Simulation summary

rev-vdW-DF2 predicts that Pb4 Se3 Te1 (space group P4mm, no. 99) has a unit-cell parameter a of 4.426 Å, a c lattice constant of 12.57 Å, a density ρ of 8.047 g/cm3 and a mean nearest-neighbor separation of 3.043 Å.

GGA-PBEsol predicts that rhombohedral antimony (under biaxial strain of +1% in the (0001) plane) has a unit-cell parameter a of 4.369 Å, a c lattice constant of 10.93 Å, a density ρ of 6.715 g/cm3, a mean nearest-neighbor separation of 2.944 Å, a shortest Sb–X distance (X in the first shell) of 2.944 Å and a distance from antimony to the furthest atom in its first coordination sphere of 3.298 Å. As measured, unstrained Sb (antimony, A7 (arsenic type), R-3m) has a density of 6.7 g/cm³. As measured, unstrained Sb (trigonal, R-3m) has a = 4.31 Å.